beryllium titanium nitride BeTiN₂ in P-6m2
functional: DFT (LDA)
remark: doubtful
wavenumber of the lowest-lying optical phonon at the Brillouin zone centre (negative if imaginary): -445.4 1/cm

CdI2-type HfS₂, under uniaxial strain of +1% in the [1-100] direction
functional: r²SCAN+D3(BJ)-ATM
wavenumber of the lowest-lying optical phonon at the Brillouin zone centre (negative if imaginary): 153.9 1/cm
average high-frequency dielectric constant: 7.325
directionally averaged long-wavelength refractive index: 2.707
measured: unstrained HfS2 (P-3m1): electronic permittivity = 6.2 (in the basal plane, infrared reflectivity), refractive index = 2.49

GeSi7 in P-43m, -2.25% biaxial strain in the (001) plane
functional: PET-OMat-S (machine-learned potential)
wavenumber of the lowest-lying optical phonon at the Brillouin zone centre (negative if imaginary): 117.8 1/cm

Pb₂SSe in R-3m, +1.5% [1-100]/[0001] shear strain
functional: DFT-PBE
wavenumber of the lowest-lying optical phonon at the Brillouin zone centre (negative if imaginary): 24.34 1/cm